DFT results

Crystal; Space group; Case; Method; Remark; Result
Sn2Pb2S3Se; Pmmm, #47; -; GGA-PBEsol; doubtful: the cell and its end members may not have kept one structure; ΔH_mix relative to Pb4S3Se (Pmmm) and Sn4S3Se (Pmmm) 11.00 meV atom⁻¹
YIn2S3; P-3m1, #164; on the lattice of YSc2S3; r²SCAN; -; density of states N(E) averaged over approximately EF ± 0.2 eV 0.495 states/eV per atom